Q: What does PET-MAD-S 1.6 (machine-learned potential) give for Y3AlN4 (space group Cmmm) (Immm order with 42% unlike pairs)?
A: The volume is 13.3 Å³/atom.

Task: estimate the DFT-PBEsol result for NbTiSe4 (space group Pmn21) (remark: doubtful).
Answer: density of states within about 0.4 eV of the Fermi level 0.544 states/eV per atom

Task: estimate the HSE06+D3(BJ) result for AlIn$_5$As$_6$ (space group Cm, monoclinic) (uniaxial [100] strain of +3%).
Answer: computed smallest direct gap 0.524 eV

Task: estimate the MACE-MPA-0 (machine-learned potential) result for NbHfPb$_2$O$_6$ (space group I4mm, tetragonal) (remark: without LO-TO splitting).
Answer: top optical phonon 694 cm-1

Task: estimate the rev-vdW-DF2 result for GeBiSb$_3$Te$_7$ (space group P3m1, trigonal).
Answer: computed band gap 0.18 eV

Task: estimate the DFT-PBEsol result for SnSi3O8 (space group C2/m).
Answer: computed smallest direct gap 3.002 eV

Task: estimate the DFT-PBEsol result for CsNdNi4As4 (space group C2/m).
Answer: volume 18.7 Å³/atom

Q: What does DFT-PBEsol give for Ti$_8$CN$_3$ (space group P2/m, monoclinic) (uniaxial [010] strain of +1.5%)?
A: The density of states within about 0.4 eV of the Fermi level is 0.550 states/eV per atom, the energy relative to the unstrained cell is 3.193 meV/atom and the uniaxial stress, positive in tension is 5.596 GPa.

When unstrained CdS (sphalerite, F-43m) is measured, the band gap is 2.42 eV (298 K).
Task: estimate the GW (G0W0@PBE) result for zinc-blende CdS (space group F-43m) (-1.5% biaxial strain in the (110) plane).
Answer: computed band gap 1.91 eV

Q: What does PET-OMat-S (machine-learned potential) give for CaCN$_2$ (calcium cyanamide) (space group R$\bar{3}$m, rhombohedral) (uniaxial [11$\bar{2}$0] strain of -1.2%)?
A: The energy relative to the unstrained cell is 0.519 meV/atom and the uniaxial stress, positive in tension is -0.936 GPa.

As measured, SiC (cubic, F-43m) has a smallest direct gap of 6.0 eV (300 K).
Q: What does WC give for 2H-SiC (space group P63mc) (started as wurtzite)?
A: The computed smallest direct gap is 3.891 eV.

Task: estimate the PBE+D3(BJ) result for Sb2SSeTe (space group R3m, No. 160).
Answer: volume 26.8 Å³/atom